DFT results

## Y2Co2In (P4/mbm, no. 127)
LDA results
remark: doubtful
largest spin moment on one atom: 0.239 μB

## orthorhombic GdAlO3, (1 0 0) face, d_slab = 8.0 Å
r²SCAN results
largest spin moment on one atom: 6.926 μB